Relaxed structures from a DFT study of the reaction SiHCl3* → SiHCl2* + Cl* on Si-terminated TaSi2(10-12) precovered with 7.9 Cl per nm²

They can include metastable forms and reference structures, such as a clean host or a free molecule. Learned potentials proposed many of the starting structures, and made any amorphous part.

A slab (Cl12Si60Ta27), relaxed in rev-vdW-DF2 with the first 45 atoms held:
99
Lattice="14.3049 0 0 -4.6427 10.6756 0 0 0 25" pbc="T T F"
Si 10.787 1.638 6
Si 6.519 2.264 6.038
Si -0.298 5.197 6
Si 9.74 5.822 6.038
Si 2.923 8.755 6
Si -1.344 9.381 6.038
Si 13.721 0.529 6.488
Si 2.636 4.087 6.488
Si 5.857 7.646 6.488
Ta 8.317 0.564 6.88
Si 4.068 1.101 6.86
Ta 11.538 4.123 6.88
Si 7.289 4.66 6.86
Ta 0.454 7.681 6.88
Si 10.509 8.218 6.86
Ta 0.257 3.004 7.31
Ta 3.478 6.563 7.31
Ta 6.698 10.121 7.31
Ta 1.67 0.107 7.74
Ta 4.891 3.665 7.74
Ta 8.112 7.224 7.74
Si 9.069 3.049 7.759
Si -2.015 6.607 7.759
Si 1.205 10.166 7.759
Si 12.182 1.921 8.132
Si 1.098 5.48 8.132
Si 4.319 9.038 8.132
Si 6.761 2.045 8.581
Si 2.493 2.671 8.62
Si 9.981 5.604 8.581
Si 5.714 6.229 8.62
Si -1.103 9.162 8.581
Si 8.935 9.788 8.62
Si 9.695 0.936 9.069
Si -1.389 4.494 9.069
Si 1.831 8.053 9.069
Si 0.042 1.508 9.442
Si 3.263 5.067 9.442
Si 6.483 8.625 9.442
Ta 4.291 0.971 9.461
Ta 7.512 4.53 9.461
Ta 10.733 8.088 9.461
Ta 10.536 3.411 9.891
Ta -0.548 6.97 9.891
Ta 2.672 10.528 9.891
Ta 11.95 0.493 10.342
Si 5.056 3.44 10.322
Ta 0.859 4.075 10.272
Ta 4.095 7.639 10.298
Si -2.813 10.573 10.325
Si 8.276 7.025 10.381
Si 8.18 2.287 10.68
Si 11.411 5.844 10.673
Si 0.331 9.447 10.678
Si 5.994 6.015 11.125
Si 1.712 6.603 11.118
Si 4.904 10.174 11.127
Si 2.678 2.44 11.215
Si 9.18 9.568 11.233
Si 12.743 3.049 11.328
Si 8.877 4.934 11.578
Si -2.214 8.491 11.728
Si 5.687 1.351 11.768
Ta 0.296 1.416 12.008
Ta 3.545 4.941 12.041
Ta 6.665 8.508 12.03
Si 10.311 2.014 12.068
Si -0.624 5.398 12.128
Si 2.482 9.057 12.154
Ta 3.354 0.226 12.387
Ta 6.543 3.757 12.417
Ta 9.724 7.311 12.548
Ta 7.998 0.876 12.819
Ta 0.09 7.994 12.778
Si 1.173 3.851 12.913
Ta 11.06 4.527 12.856
Si 4.273 7.449 12.906
Si 11.673 0.366 13.038
Si -3.622 9.944 13.248
Si 4.126 2.722 13.256
Si -2.098 6.736 13.41
Si 1.905 6.335 13.536
Si 8.822 3.299 13.571
Si 5.848 5.836 13.657
Si 1.036 10.268 13.711
Si 4.912 9.679 13.766
Cl 7.976 8.182 14.098
Si 13.318 1.639 14.217
Cl 2.968 1.415 14.692
Cl 9.771 5.86 14.72
Cl 5.729 2.847 14.787
Cl 12.234 3.523 14.859
Cl -0.994 7.44 15.128
Cl 8.733 1.855 15.216
Cl -3.543 9.365 15.268
Cl 5.824 6.077 15.738
Cl 5.243 9.452 15.826
Cl 1.249 10.232 15.804
Cl 13.648 1.162 16.209
